compound  space group  functional  compression modulus [GPa]
hexagonal YScCS  P-6m2, No. 187  DFT-HSE06  122
NaIBr6  R-3  PBEsol+SOC  12
tetragonal AgZn2AlTe4  I-42m, No. 121  HISS  50
tetragonal CuYGeS4  I-4, No. 82  DFT-PBEsol  37
monoclinic Cs2NaInCl4  P2/m, No. 10  DFT-PBEsol  18
SnGe8Si3  P3m1  DFT-PBEsol  69
ScAsO4  P21/c  DFT-PBEsol  197
Cs2AuBr  R-3m  vdW-DF2  11
hexagonal Ta5NbC6  P-62m, No. 189  PET-OMAD-S (machine-learned potential)  277
hexagonal Hf2Zr3TiN6  P-62m, No. 189  DFT-PBEsol  269
trigonal LuTiSbO6  P312, No. 149  vdW-DF2  143
orthorhombic Ti2Ir2Rh3Pt  Fmmm, No. 69  PET-MAD-S 1.6 (machine-learned potential)  237
cubic Hf2MoCu  Fm-3m, No. 225  DFT-r2SCAN  157
cubic BaCa  Pm-3m, No. 221  DFT-PBEsol  12
tetragonal AgCu2GaS4  I-42m, No. 121  DFT-PBEsol  85
cubic TiPd7  Fm-3m, No. 225  PET-OMat-S (machine-learned potential)  165